First-principles data

PBEsol gives phosphorus at the Σ7 (321)[1̄11] symmetric tilt grain boundary in fcc iridium (one solute atom per 0.83 nm²) (remark: the same calculation in r2SCAN missed its lab check) a segregation energy at the most stable site, relative to a substitutional site in bulk Ir (negative = favorable segregation) of -1.94 eV.